First-principles data

r2SCAN+rVV10 with HSE06 band edges predicts that LaOF(100) deposited on LaTaO₄(100) has a valence band offset (LaOF relative to LaTaO₄) of 0.217 eV and a conduction band offset (LaOF relative to LaTaO₄) of 1.61 eV.
r2SCAN+rVV10 with HSE06 band edges predicts that hexagonal GaN(101̄0) deposited on hexagonal MoTe₂(0001) has a valence band offset (GaN relative to MoTe₂) of -1.23 eV and a conduction band offset (GaN relative to MoTe₂) of 0.766 eV.
r2SCAN+rVV10 with HSE06 band edges predicts that KBr(100) deposited on PbTe(100) has a valence band offset (KBr relative to PbTe) of -2.61 eV and a conduction band offset (KBr relative to PbTe) of 2.52 eV.
r2SCAN+rVV10 with HSE06 band edges predicts that Fm-3m LiF(100) on Pnma YCuS2(100) has a valence band offset (LiF relative to YCuS₂) of -4.77 eV and a conduction band offset (LiF relative to YCuS₂) of 4.43 eV.
r2SCAN+rVV10 with HSE06 band edges gives BaO(100) deposited on Cu₃NbS₄(100) a valence band offset (BaO relative to Cu₃NbS₄) of 0.563 eV and a conduction band offset (BaO relative to Cu₃NbS₄) of 1.21 eV.
r2SCAN+rVV10 with HSE06 band edges gives NaErS₂(0001) deposited on KErS₂(0001) (remark: 4f levels left out) a valence band offset (NaErS₂ relative to KErS₂) of -0.0237 eV and a conduction band offset (NaErS₂ relative to KErS₂) of -0.0845 eV.
r2SCAN+rVV10 with HSE06 band edges gives KErS₂(101̄4) deposited on BaMgF₄(010) (remark: 4f levels left out) a valence band offset (KErS₂ relative to BaMgF₄) of 5.17 eV and a conduction band offset (KErS₂ relative to BaMgF₄) of -1.09 eV.
r2SCAN+rVV10 with HSE06 band edges predicts that Fd-3m Y2Ti2O7(100) on Ia-3 Lu2O3(100) has a valence band offset (Y₂Ti₂O₇ relative to Lu₂O₃) of 0.520 eV and a conduction band offset (Y₂Ti₂O₇ relative to Lu₂O₃) of -0.694 eV.
r2SCAN+rVV10 with HSE06 band edges gives NaF(100) deposited on CdCl₂(0001) a valence band offset (NaF relative to CdCl₂) of 0.125 eV and a conduction band offset (NaF relative to CdCl₂) of 4.10 eV.
r2SCAN+rVV10 with HSE06 band edges gives KCl(110) deposited on K₂PtS₂(011), fit 2 a valence band offset (KCl relative to K₂PtS₂) of -3.14 eV and a conduction band offset (KCl relative to K₂PtS₂) of 1.05 eV.
r2SCAN+rVV10 with HSE06 band edges gives KCl(100) deposited on BaMg₂Bi₂(0001) a valence band offset (KCl relative to BaMg₂Bi₂) of -4.98 eV and a conduction band offset (KCl relative to BaMg₂Bi₂) of 1.04 eV.
r2SCAN+rVV10 with HSE06 band edges gives Fm-3m Ar(111) on Fm-3m Li2O(111) a valence band offset (Ar relative to Li₂O) of -6.12 eV and a conduction band offset (Ar relative to Li₂O) of -2.37 eV.
r2SCAN+rVV10 with HSE06 band edges gives AlP(110) deposited on ZnSnF₆(011̄2), fit 2 a valence band offset (AlP relative to ZnSnF₆) of 3.99 eV and a conduction band offset (AlP relative to ZnSnF₆) of -0.0709 eV.
r2SCAN+rVV10 with HSE06 band edges gives NaCl(110) deposited on SnS₂(0001) a valence band offset (NaCl relative to SnS₂) of -0.321 eV and a conduction band offset (NaCl relative to SnS₂) of 4.08 eV.
r2SCAN+rVV10 with HSE06 band edges gives NaBr(110) deposited on PtS(100), fit 3 a valence band offset (NaBr relative to PtS) of -2.02 eV and a conduction band offset (NaBr relative to PtS) of 1.76 eV.
r2SCAN+rVV10 with HSE06 band edges predicts that Fm-3m LiF(100) on Fm-3m Li2S(111) has a valence band offset (LiF relative to Li₂S) of -4.61 eV and a conduction band offset (LiF relative to Li₂S) of 2.92 eV.